DFT results

| Formula | Space group | System | Method | Remark | Result |
|---|---|---|---|---|---|
| molybdenum mononitride (MoN) | Pnma | Gaᵢ diffusion, b < c < a | PBEsol on r²SCAN geometries | not checked against measurements; the perfect host can distort, which makes this less sure | E_m along [010] 2.28 eV; migration energy in the (100) plane 2.34 eV; barrier to long-range 3D migration 3.77 eV; highest saddle-point energy along the Ga diffusion path relative to bulk Ga 9.48 eV; energy cost of the true interstitial over the most stable form, where it replaces a host atom on its site 1.42 eV; migration barrier for purely interstitial diffusion, without occupying a host lattice site 2.35 eV |
| the gas-phase protolysis SiH(N(CH3)2)3 + PH3 → CH3N(CH3)Si(N(CH3)2)(PH2)N(CH3)CH3 + H2 | - | - | transition-state theory with Eckart tunneling on PBE0-D3(BJ)//ωB97X-D3(BJ) | the same calculation in ωB97M-V missed its lab check on rates | log10 of the high-pressure-limit rate constant (cm³ molecule⁻¹ s⁻¹) at 100 °C -45.3; log10 of the high-pressure-limit rate constant (cm³ molecule⁻¹ s⁻¹) at 200 °C -38.7; log10 of the high-pressure-limit rate constant (cm³ molecule⁻¹ s⁻¹) at 300 °C -34.4; log10 of the high-pressure-limit rate constant (cm³ molecule⁻¹ s⁻¹) at 400 °C -31.3 |
| SiHCl₂ on Si-terminated C54 TiSi₂(111) with preadsorbed C₆H₆ (1.7 nm⁻²) | - | surface cell area 1.82 nm² | optB88-vdW//rev-vdW-DF2 | the same calculation in rev-vdW-DF2 missed its lab check on clean surfaces; the clean surface's cell may differ in width | E_ads − E_ads(clean surface), positive if weaker -0.31 eV |
| Si₄O₅N₂/Si(001) | - | Si dangling bond (backed by three Si, a centre of the Pb family) near the interface, 0.9 Å into the Si from interface 1, total charge -1, reaction: Si-H → bare Si + H in a nearby bond | HSE06 hybrid DFT | one path at one site in one model; an end point may not be fully relaxed; more than one step, with one saddle converged; this method missed its lab check | energy of the transition state relative to the neutral passivated site alone and an electron at the conduction edge of Si 2.79 eV |
| chd adsorbed on Ru(0001) precovered with 3.1 Me-amd per nm² | - | 1.59 nm² cell, Me-amd: N,N'-dimethylacetamidinate, chd: 1,3-cyclohexadiene | r²SCAN+rVV10//rev-vdW-DF2 | the same calculation in rev-vdW-DF2 missed its lab check on clean surfaces; the clean surface's cell may differ in width; it binds differently on the clean surface | E_ads − E_ads(clean surface), positive if weaker 2.40 eV |
| amorphous In-Zn oxide (In:Zn = 1:2) | - | In atom (bonded to 6 O; 3.15 Å from the defect) at interstitial H (charge +1; as a hydroxyl; nearest metals Zn at 2.2 Å, Zn at 2.5 Å, In at 2.6 Å, In at 2.6 Å and In at 2.8 Å) | r2SCAN meta-GGA | such values missed their lab check, which had only other elements; a learned potential made the glass | ¹¹⁵In quadrupolar coupling constant C_Q 128 MHz; quadrupolar asymmetry 0.45 |
| reaction HI* → H* + I* on Ru/Si-terminated CsCl-type RuSi(110) precovered with 5.1 I per nm² | - | surface cell area 0.97 nm² | r²SCAN+rVV10//rev-vdW-DF2 | the same calculation in rev-vdW-DF2 missed its lab check on clean surfaces' barriers; any barrier to entering the layer is left out | TS energy vs. gas-phase reactant -0.24 eV |
| two-dimensional TiOF₂ monolayer with the NbOI₂-type lattice | - | without the polar distortion, lattice held at that of the polar form | DFT (PBEsol) | not checked against measurements; the polar form is unstable | E_tot − E_tot(polar) 208.44 meV per 8-atom cell |